First-principles data

Calculations on Ag2Cr2SnS6 (silver chromium tin sulfide) [No. 5] with MACE-MPA-0 (machine-learned potential) yield a ΔE relative to the C2/m ordered structure (67% unlike pairs) of -1.747 meV/atom.